Calculations on the product complex of the gas-phase protolysis MnCp2 + HBr → MnCpBr + CpH (sextet) with ωB97X-D3(BJ) yield a Hirshfeld partial charge summed over the first reactant's atoms of 0.26 e and a summed atomic spin populations Σρ_spin of the reactant 1 fragment of 4.88.
Calculations on a ligand-exchange intermediate for WO(CH$_3$)$_3$F(g) + Al(CH$_3$)$_3$(g) → WO(CH$_3$)$_4$(g) + Al(CH$_3$)$_2$F(g) (singlet, with both the old and the new bonds) with ωB97X-V yield a Hirshfeld partial charge summed over the first reactant's atoms of 0.03 e.
Calculations on the product complex of the gas-phase abstraction RuCl4 + CH3 → RuCl3 + CH3Cl (doublet) with ωB97X-D3(BJ) yield a Hirshfeld partial charge summed over the first reactant's atoms of -0.17 e and a summed atomic spin populations Σρ_spin of the reactant 1 fragment of 0.99.